Computed values

At the r²SCAN level, orthorhombic La2U2S9 (Pmma) shows an average Bader charge of La of 1.94 e, an average Bader charge of U of 2.15 e and an average Bader charge of S of -0.91 e.
At the r2SCAN+rVV10 level, YAsS3 (Ama2) shows a V/N of 26.9 A^3/atom.
According to r2SCAN+U, rhombohedral ZnCrF6 (R-3) has a magnitude of C_Q(Cr) of 38.0 MHz, a highest Cr NQR frequency of 19.0 MHz, a zz component of the F electric-field-gradient tensor in its principal axis system of 12.4 ×10²¹ V/m² and a (V_xx − V_yy)/V_zz at the F site of 0.14.
At the r2SCAN+rVV10 level, anti-Ruddlesden-Popper Ba4Bi2O shows an effective mass of electrons of 0.24 mₑ.
At the r²SCAN level, monoclinic Sr4Ir3C5 (C2/m) shows a single-crystal elastic constant C11 of 120 GPa, a single-crystal elastic constant C12 of 40.4 GPa, a single-crystal elastic constant C13 of 90.6 GPa, a single-crystal elastic constant C22 of 183 GPa, a single-crystal elastic constant C23 of 47.0 GPa and a single-crystal elastic constant C33 of 105 GPa.
At the r²SCAN level, orthorhombic ScHf3Ru4 (Pmmm) shows an Im ε_inter at ħω = 3 eV of 16 and an Im ε_inter at ħω = 5 eV of 15.
According to r²SCAN, orthorhombic ZrV2P (Cmcm) has a single-crystal elastic constant C11 of 303 GPa, a single-crystal elastic constant C12 of 111 GPa, a single-crystal elastic constant C13 of 114 GPa, a single-crystal elastic constant C22 of 307 GPa, a single-crystal elastic constant C23 of 92.9 GPa and a single-crystal elastic constant C33 of 334 GPa.
According to r²SCAN, orthorhombic TaFeSi (Pnma) has a total magnetic moment per atom of 0.00 Bohr magnetons per atom.
According to r²SCAN, tetragonal La2Cu4Ge3As (P4mm) has a Ge 4s electron count per atom (filled states) of 1.4, a band center ε_4s − E_F of occupied Ge states of -9.08 eV, a Ge 4p electron count per atom (filled states) of 3.1, a band center ε_4p − E_F of occupied Ge states of -3.30 eV, an As 4s electron count per atom (filled states) of 1.6 and a band center ε_4s − E_F of occupied As states of -11.88 eV.
At the r²SCAN level, bertrandite (Be4Si2O7(OH)2) shows an electron effective mass along c of 0.52 mₑ, a conduction-band effective mass along a of 0.54 mₑ and an electron effective mass along the b axis of 0.54 mₑ.
At the r²SCAN level, tetragonal Zr4Ga5Al (P4/m) shows an avg. Bader vol. (Zr) of 16.0 Å³, an avg. Bader vol. (Ga) of 20.3 Å³ and an avg. Bader vol. (Al) of 18.4 Å³.
According to r²SCAN, NbWIr2 (P4/mmm) has a Nb 4d electron count per atom (filled states) of 4.2, a band center ε_4d − E_F of occupied Nb states of -2.93 eV, a W 5d electron count per atom (filled states) of 4.9, a band center ε_5d − E_F of occupied W states of -2.85 eV, an Ir 5d electron count per atom (filled states) of 7.8 and a band center ε_5d − E_F of occupied Ir states of -3.37 eV.